First-principles data

| compound | symmetry | system | functional | remark | result |
|---|---|---|---|---|---|
| an adlayer of atomic F on Mo/N-terminated β-Mo2N(001) | - | 1.08 nm² cell | rev-vdW-DF2 | not checked against measurements; the surface itself rearranges | average formation energy per adsorbate with respect to F2 gas, 16.7 adsorbates/nm² -3.30 eV |
| bare Ru(0001) | - | reaction RuO4 → RuO3* + O* at a full inhibitor layer of 3-hexyne (bound by hexyne → C6H9* + ½ H2; 3.2 per nm²), 1.57 nm² cell | rev-vdW-DF2//r²SCAN+rVV10 | not checked against measurements; from a constrained structure, not a true saddle; its electronic state is in doubt; the top may be a constrained point on the way into the layer | ETS relative to the separated reactants -0.58 eV; increase in TS energy caused by the inhibitor, relative to the uninhibited surface, each at its best site 3.96 eV |
| zinc-blende Si0.5Ge0.5 | - | B_i, an ordered alloy, charge 0, spin 1/2, about Cs symmetry, nucleus: Si with 4 Ge at 2.37 to 2.40 Å, 5.5 Å from the atom with the most spin, mean of 2 alike | HSE06 hybrid DFT | this charge is never the stable one; the isotropic part lacks core polarization | ²⁹Si Fermi contact term -20.8 MHz; ²⁹Si dipolar hyperfine coupling T (A∥ = a_iso + 2T) -1.40 MHz |
| a-InGaZnO (In:Ga:Zn = 3:1:1) with one O atom replaced by N | - | - | HSE06 (relaxed in HSE06) | a learned potential made the glass; not checked against measurements, and a related check on crystals missed | standard deviation over sites of the effective correlation energy U 0.42 eV |
| amorphous In-Ga-Zn-O (In:Ga:Zn = 2:1:3) | - | Zn atom (neighbours O at 1.89, 1.95, 2.05 and 2.13 Å; nearest metal Ga at 2.75 Å; 2.56 Å from the defect) at interstitial H (charge 0; as H on metal; nearest metals Zn at 1.8 Å, Zn at 1.9 Å, Zn at 2.6 Å, Ga at 2.6 Å and Zn at 3.0 Å) | r2SCAN meta-GGA | a learned potential made the glass; the structure isn't a minimum in HSE06; the isotropic part lacks core polarization; this form is never the stable one in HSE06 | isotropic part of the ⁶⁷Zn hyperfine interaction -8.3 MHz; principal value of A(⁶⁷Zn) with the smallest magnitude -8.2 MHz; zinc-67 principal hyperfine parameter A of intermediate magnitude -8.3 MHz; principal value of A(⁶⁷Zn) with the largest magnitude -8.4 MHz |
| a-Ta2O5 (4.7 OH/nm²) | - | reaction O-H* + Hf(NMe2)4 → O-Hf(NMe2)3* + HNMe2 (Hf(NMe2)4 = tetrakis(dimethylamido)hafnium) at a full inhibitor layer of (dimethylamino)trimethylsilane (bound by SiMe3(NMe2) + H* → SiC3H9* + C2H7N; 3.9 per nm²), less one molecule per cell,, 1.27 nm² supercell | ωB97M-V//r²SCAN+rVV10 | not checked against measurements; one patch of a glass that a learned potential made; the slab has a lower form | final-state energy with products adsorbed, relative to reactants at infinite separation -1.19 eV; overall reaction energy, separated reactants to separated products -1.11 eV |
| Si(100)-(2×1), with one H on each dimer atom | - | etch step (*Si)2SiF2 + HF(g) + NH3(g) → (*Si)SiF3 + *SiH + NH3(g) (HF breaking the Si-Si back bond, with NH3 as the proton's relay; once the site has reacted with 1 HF), 1.18 nm² cell | r²SCAN+rVV10 | not checked against measurements | combined adsorption energy of the two reactant molecules before reaction (negative = exothermic) -1.04 eV; overall reaction energy, separated reactants to separated products -1.29 eV; ΔE_rxn (separated reactants → adsorbed products, before desorption) -1.53 eV; desorption energy of the volatile product 0.24 eV |
| alpha-alumina | - | Cl_O–V_Al pair, charge +1, spin 1/2, about C1 symmetry, nucleus: Cl with 1 O at 1.67 Å and 2 Al at 2.55 to 2.57 Å, part of the defect, 2.26 Å from the atom with the most spin | PBEsol on HSE06 geometries | the ground state is unsure; the isotropic part lacks core polarization; in a test radical the isotropic part was over 25% off the all-electron value | a_iso(³⁵Cl) 75.0 MHz; b(³⁵Cl) (with A∥ = a + 2b) 40.2 MHz |
| amorphous oxide of In and Ga in the atomic ratio 1:2 | - | O atom (bonded to 2 In and 2 Ga; 2.75 Å from the defect) at interstitial H (charge -1; as H on metal; nearest metals Ga at 1.5 Å, Ga at 2.2 Å, Ga at 2.8 Å, Ga at 3.1 Å and Ga at 3.7 Å) | r2SCAN meta-GGA | such values missed their lab check; a learned potential made the glass; usually not the lowest form at this charge; includes a lasting rearrangement of the glass | C_Q(¹⁷O) 2.87 MHz; EFG asymmetry parameter η 0.80 |
| P21/c-phase Hf0.5Zr0.5O2 with 12.5% of cation sites Al, 6.25% of cation sites Si and 3.12% of O sites vacant to compensate charge | - | zero external stress, random alloy modelled by one Hf13Zr13Al4Si2O62 SQS | HSE06 hybrid DFT | not checked against measurements | calculated Eg (counting any defect levels) 5.51 eV |
| Cl_Si substitutional defect at the (113) twin boundary in C54-type TiSi2 | - | one solute per 0.72 nm² of boundary, lattice parameters ordered a < b < c | r2SCAN meta-GGA | not checked against measurements | E_seg at the most stable segregation site, relative to a substitutional site in bulk TiSi2 (negative if bound) -0.94 eV |
| zinc-blende GaAs | F-43m | N on As's site next to a vacancy of As, in its lowest form at each charge | DD-r²SCAN | - | minimum principal component of the elastic dipole tensor, charge state +3, Fermi level at the valence band maximum (positive for expansion) -4.6 eV; intermediate principal value of the elastic dipole tensor (positive = expansive) for charge state +3, Fermi level at the VBM -3.2 eV; largest principal value of the elastic dipole tensor in charge state +3 with the Fermi level at the VBM (positive for lattice expansion) 2.0 eV |
| the reaction WOF2* → WOF* + F* on W(110) | - | - | optB88-vdW//rev-vdW-DF2 | this method puts whole depositions too far uphill | energy of reaction with all species adsorbed separately -0.29 eV |
| a-HfO2 (6.7 OH/nm²) | - | reaction O-H* + Hf(MeCp)2Me2 → O-Hf(MeCp)Me2* + MeCpH (Hf(MeCp)2Me2 = dimethylbis(methylcyclopentadienyl)hafnium) at a full inhibitor layer of aniline (bound by aniline + OH* → C6H6N* + H2O; 4.2 per nm²), 1.19 nm² supercell | ωB97M-V//r²SCAN+rVV10 | not checked against measurements; crowded by its periodic images; from a constrained structure, not a true saddle; one patch of a glass that a learned potential made | activation energy from the adsorbed state 6.76 eV |
| β-Si3N4(0001) with 6.0 × 10¹⁴ cm⁻² OH and 6.0 × 10¹⁴ cm⁻² NH | - | tetrakis(ethylmethylamido)hafnium adsorbed, 1.50 nm² supercell | rev-vdW-DF2//r²SCAN+rVV10 | not checked against measurements; the slab has a lower form | ΔE_ads for the molecularly adsorbed state (negative = stable) -1.01 eV |
| L12 lanthanum tristannide | - | - | RPBE | not checked against measurements; the lattice has imaginary phonons at 295 K in one or more functionals | SF, summed over both spins 30.7 Å⁻²; ⟨vF⟩ 9.15 ×10⁵ m/s; Fermi-level DOS per atom 0.693 states/(eV atom) |